Simulation summary

Formula & Space group & System & experiment & Theory & Remark & Vacuum work function [eV] \\
\hline
molybdenum hemicarbide (Mo$_2$C) & Pnnm, no. 58 & (110)-oriented surface, 10.4 Å thick layer & Mo2C (phase not stated): work function 4.74 eV & HISS & - & 3.80 \\
Au$_2$Ba$_2$Sn & Immm, no. 71 & (010)-oriented surface, 9.6 Å thick layer & - & r2SCAN meta-GGA & - & 3.26 \\
Ge$_4$Ni$_3$Pd$_4$Ti & P-42m, no. 111 & (001)-oriented surface, 12.8 Å thick layer & - & DFT (PBEsol) & - & 4.68 \\
C$_2$NbSi & Pmn2$_1$, no. 31 & (100)-oriented surface, 9.5 Å thick layer & - & r2SCAN meta-GGA & - & 4.20 \\
PtS$_4$Se$_2$Ta$_2$ & - & P$_{\mathrm{Se}}$ defect in a sheet, 1-in-10 replacement & - & DFT (PBEsol) & doubtful & 5.23 \\
Ge$_2$Ru$_3$Ta & - & (101) film, roughly 11 angstroms thick, using the ordered phase's crystallographic axes, outermost ruthenium atoms replaced by platinum & - & SCAN+rVV10 & - & 5.17 \\
Ni$_2$Pt & C2/m, no. 12 & (100)-oriented surface, 15.4 Å thick layer & - & DFT-LDA & - & 4.82 \\
Ta2Nb & I4/mmm & (100) surface, 11.5 Å film & - & HISS+SOC & - & 3.68 \\
Co$_2$NiSi$_5$V & Imm2, no. 44 & (100)-oriented surface, 3.7 Å thick layer & - & DFT (PBEsol) & - & 4.64 \\
CN$_3$Zr$_4$ & P-3m1, no. 164 & (11-20)-oriented surface, 4.8 Å thick layer & - & HISS & - & 3.51 \\
NbNiTa & Fmmm, no. 69 & (110)-oriented surface, 6.3 Å thick layer & - & HSE06 hybrid DFT & - & 4.17 \\
Sc3RhNi2Sn3 & - & (10-10) film, about 13 Å thick (on the ordered crystal's own axes), with Ti for the outermost Sc & - & HSE06 hybrid DFT & doubtful & 4.07 \\
Ca2In2Bi3 & C2/m & (001) surface, 10.5 Å film & - & r2SCAN meta-GGA & - & 4.02 \\
thorium monoselenide (ThSe) & - & (110) film, approx. thickness 10 Å, Y instead of the outermost Th & - & r2SCAN meta-GGA & - & 2.20 \\
Sb$_5$ScY$_4$ & - & (100) film, roughly 14 Å in thickness, a {310} face of the cubic parent, outermost yttrium substituted with lutetium & - & HSE06 hybrid DFT & - & 4.29 \\
YCuIn & P-62m & (10-10) surface, 6.4 Å film & - & r2SCAN meta-GGA & - & 3.22 \\